First-principles data

Experimentally, unstrained MnO2 (β) has a band gap of 0.26 eV (thermal gap from intrinsic conduction, intrinsic conductivity vs temperature). According to mBJ, MnO2 (P42nm, #102) (+1% uniaxial strain along [110]) has a calculated band-gap energy of 1.6 eV.

According to PBE+D3, GaAlAsSb (R3m, #160) (+1.5% uniaxial strain along [0001]) has a calculated band-gap energy of 0.3 eV.